Calculated properties

BiPbCsF6 (No. 46) was studied in r²SCAN, where its energy of formation equals -2.61 eV per atom. Within r²SCAN+rVV10, Pd2KBr4Cl (No. 9) is found to have an energy of formation of -0.83 eV per atom. In experiments on PbCO3 (cerussite, Pnma), the formation enthalpy is -699.2 kJ/mol (298.15 K). Within r²SCAN, PbCO3 (Cc) is found to have an energy of formation of -1.47 eV per atom. lanthanum metaborate (No. 1) was studied in r²SCAN, where its energy of formation equals -2.92 eV per atom. Within r²SCAN+rVV10, Sc3Pt2Rb3S10 (No. 8) is found to have an energy of formation of -1.47 eV per atom. La2Ni4Zn3 (R-3m) was studied in GGA-PBE, where its energy of formation equals -0.29 eV per atom. AlNi4B4 (No. 71) was studied in GGA-PBE, where its energy of formation equals -0.23 eV per atom. Within r²SCAN+U+rVV10, vanadium tetrachloride (No. 10) is found to have an energy of formation of -1.23 eV per atom. Co2Ba7O10 (No. 64) was studied in r²SCAN, where its energy of formation equals -2.44 eV per atom. MnK4O3I2 (No. 12) was studied in r²SCAN+rVV10, where its energy of formation equals -1.81 eV per atom. IrBaSi (No. 198) was studied in GGA-PBE, where its energy of formation equals -0.65 eV per atom. Measurements on Sr(OH)2 (Pnma) find a formation enthalpy of -959 kJ/mol, or -1.988 eV/atom (298 K). strontium hydroxide (No. 36) was studied in r²SCAN+rVV10, where its energy of formation equals -1.94 eV per atom. FeCoHTeO6 (No. 7) was studied in r²SCAN+U, where its energy of formation equals -1.33 eV per atom. InMgPTe (No. 31) was studied in HSEsol, where its energy of formation equals -0.62 eV per atom. Na2AgF6 (P42/mnm) was studied in r²SCAN, where its energy of formation equals -1.92 eV per atom. Within r²SCAN, Nb5Zr3N2 (No. 129) is found to have an energy of formation of -0.77 eV per atom. SnLuLi (No. 186) was studied in r²SCAN, where its energy of formation equals -0.67 eV per atom. SrSi6 (No. 63) was studied in r²SCAN, where its energy of formation equals -0.08 eV per atom. Within r²SCAN, NiW4P (No. 124) is found to have an energy of formation of -0.06 eV per atom. lithium iron silicate (No. 62) was studied in r²SCAN+U, where its energy of formation equals -2.49 eV per atom. Within r²SCAN+rVV10, Ag2KBr3 (No. 115) is found to have an energy of formation of -0.90 eV per atom. Hf7Ti2P (P-6m2) was studied in r²SCAN, where its energy of formation equals -0.21 eV per atom. Li2CoBr2Cl2 (Cmmm) was studied in r²SCAN+rVV10, where its energy of formation equals -1.46 eV per atom. Pt4KBAs2 (No. 123) was studied in r²SCAN, where its energy of formation equals -0.37 eV per atom.